First-principles data

We ran HSE06 on BaCaCdPAs (Cmc21) and found that its E_f is -1.08 eV atom⁻¹.

When Ca8Mg2Rh (C2/m, no. 12) is calculated with HSE06 (remark: doubtful: it includes the strain energy of another functional's geometry), the E_f is -0.10 eV atom⁻¹.

We ran r2SCAN on Sr4Sb2O (I4mm, no. 107) and found that its E_f is -1.83 eV atom⁻¹.

When RhCoZnSn (F-43m, no. 216) is calculated with HSE06 (remark: doubtful: it includes the strain energy of another functional's geometry), the E_f is -0.39 eV atom⁻¹.

When BaPtAuBi2 (P21/m) is calculated with LDA (remark: doubtful: it includes the strain energy of another functional's geometry), the E_f is -0.56 eV atom⁻¹.

When Fe2CoNi3 (Cmmm) is calculated with r²SCAN+rVV10 (remark: doubtful: it includes the strain energy of another functional's geometry), the E_f is -0.11 eV atom⁻¹.

When Ca2Pd2Bi (P4/mbm, no. 127) is calculated with r²SCAN+rVV10+SOC, the E_f is -0.70 eV atom⁻¹.

When BaSrPtSi (R3m, no. 160) is calculated with r2SCAN, the E_f is -0.77 eV atom⁻¹.

We ran r2SCAN on Rb3HCl2 (P-3m1) and found that its E_f is -1.55 eV atom⁻¹.

When W3Mo2S5Se5 (Cm) is calculated with MACE-MPA-0+D3(BJ) (machine-learned potential), the E_f is -0.79 eV atom⁻¹.

We ran PBEsol on Na2BeGeCl6 (R3, no. 146) and found that its E_f is -1.41 eV atom⁻¹.

We ran HSE06 on Rb2TeBr2Cl2I2 (C2/m) and found that its E_f is -1.13 eV atom⁻¹.